Compound & Symmetry & Case & Functional & Remark & Formation enthalpy [eV] \\
\hline
LaIrCoSi$_{2}$ & I-4m2 & neutral $\mathrm{V_{Si}}$, pure-element reservoirs, 25-atom supercell & PBEsol & - & 3.5 \\
MnAuZn$_{2}$ & I-4m2 & neutral $\mathrm{V_{Au}}$, pure-element reservoirs, 32-atom supercell & PET-OMat-S (machine-learned potential) & - & 1.5 \\
Pt2SSe & P-4m2 & neutral S vacancy, 32-atom cell, from the pure elements & HSE06 & doubtful: it includes the strain energy of another functional's geometry & 4.1 \\
LiFeSiO$_{4}$ & Pc & neutral $\mathrm{V_{O}}$ (site 3 of 4), pure-element reservoirs, 28-atom supercell & r2SCAN & doubtful & 6.1 \\
Ca$_{3}$La$_{2}$ & R-3m & neutral $\mathrm{La_{Ca}}$ (next to 12 Ca), 35-atom supercell, Ca-rich conditions & LDA & doubtful: it includes the strain energy of another functional's geometry & 0.3 \\
Mg$_{2}$Zr$_{2}$Ti & I4/mmm & neutral $\mathrm{Zr_{i}}$, pure-element reservoirs, 65-atom supercell & LDA & doubtful: it includes the strain energy of another functional's geometry & 2.3 \\
Hf$_{4}$GaAsN$_{2}$ & P-6m2 & neutral $\mathrm{Ga_{Hf}}$ (site 1 of 2), pure-element reservoirs, 32-atom supercell & HSE06 & doubtful: it includes the strain energy of another functional's geometry & 4.3 \\
hexagonal WO$_{3}$ & P6$_{3}$/mcm & neutral $\mathrm{V_{O}}$ (next to 1 W), 24-atom supercell, O-rich conditions & r2SCAN+rVV10 & - & 5.0 \\